First-principles data

| formula | symmetry | method | Vzz at the Sr nucleus [×10²¹ V/m²] | ηQ(Sr) | unsigned quadrupole coupling constant (QCC) of Sr [MHz] | highest Sr NQR frequency [MHz] | Vzz at the Sn nucleus [×10²¹ V/m²] | ηQ(Sn) |
|---|---|---|---|---|---|---|---|---|
| SrIr3Sn2 | P6/mmm | r2SCAN | 1.04 | 0.00 | 7.67 | 1.28 | -15.4 | 0.00 |